First-principles data

dissociation of adsorbed CHNH into adsorbed HCN and H on Si/Ti-terminated C54 TiSi<sub>2</sub>(131) (a < b < c setting)
functional: rev-vdW-DF2
N-H distance in the transition state (breaking bond): 1.47 Å
magnitude of the transition state's imaginary frequency (rigid slab): 1235 cm-1
net Bader charge on the adsorbate in the transition state: -1.88 e
zero-point correction to the forward barrier: -0.19 eV

the reaction acac* + N2H4* → Hacac* + NH2NH* on Mo(110), Hacac: acetylacetone (enol), acac: acetylacetonate
functional: rev-vdW-DF2
N-H distance in the transition state (breaking bond): 2.73 Å
O-H distance in the transition state (forming bond): 0.99 Å
magnitude of the transition state's imaginary frequency (rigid slab): 89 cm-1
net Bader charge on the adsorbate in the transition state: -1.87 e
zero-point correction to the forward barrier: -0.06 eV